DFT-PBEsol gives the band of the antisymmetric deformation of CH3 bonded to Si (6 modes per cell) at the reacting site after the step SiMe3Cl → SiMe3* + Cl* on bare Si(100), with buckled dimers (p(2×2)) (1.2 nm² cell) (remark: not checked against measurements; the product may have lower forms) an infrared intensity (per cell, field normal to the surface) of 3.5 km/mol.
r²SCAN+rVV10 predicts that the band of the antisymmetric Si-O stretch of OH bonded to Si (mixed with the bend of OH bonded to Si; motion of the slab's own bonds; one mode per cell) at the reacting site after the step O-H* + SiMe3Cl → O-SiMe3* + HCl on OH-terminated amorphous SiO₂ (4.1 OH nm⁻²) (1.5 nm² surface cell) (remark: not checked against measurements; one small patch, and a learned potential made the glass; the product may have lower forms) has an infrared intensity (per cell, field normal to the surface) of 7.9 km/mol.
r²SCAN+rVV10 gives the band of the C-H stretch of CH bonded to two C and Hf (8 modes per cell) at the reacting site after the step N-H* + Hf(MeCp)2Me(OMe) → N-Hf(MeCp)2(OMe)* + CH4 on β-Si3N4(0001) with 6.0 NH2 and 6.0 NH per nm² (1.5 nm² cell) (remark: not checked against measurements; the product may have lower forms) an infrared intensity (per cell, field normal to the surface) of 5.8 km/mol.
rev-vdW-DF2 predicts that the band of the O-H stretch of hydrogen-bonded OH bonded to two Hf (one mode per cell) at the reacting site before the step O-H* + ZnEt2 → O-ZnEt* + C2H6 on hydroxylated (1̄11) surface of monoclinic HfO₂ with 2.3 terminal OH/nm² and 2.3 bridging OH/nm² (1.3 nm² surface cell) (remark: not checked against measurements) has an infrared intensity (per cell, field normal to the surface) of 38 km/mol.
DFT-PBEsol gives the band of the bend of OH bonded to three Y (the lower in wavenumber of 2 such; 6 modes per cell) on hydroxylated bixbyite Y2O3(111), with 3.1 bridging OH per nm² (1.9 nm² cell) (remark: not checked against measurements) an infrared intensity (per cell, field normal to the surface) of 15 km/mol.